## Lu₈Nb₈O₃₁ (P1)
r²SCAN results
atomic volume: 12 Å^3/atom

## Sc₂As (P4/nmm)
r²SCAN results
remark: the magnetic order is undecided
net spin moment: 0.1 μB per atom

## CsK2In2AlSe6 (C2)
r2SCAN+rVV10 results
Wulff area fraction of the main facet family: 58 %
area-averaged γ of the equilibrium crystal shape (ECS): 0.28 J/m2

## ordered NaHf₀.₇₅Ti₂.₂₅N₄ (1 0 2) (Pm)
r²SCAN results
γ_surf: 1.3 J/m2